## GdGePt3 (P4/nmm, no. 129)
PBE+U results
E_form: -0.86 eV/atom

## Al4AsNSb2 (R3m, no. 160)
LDA results
E_form: -0.17 eV/atom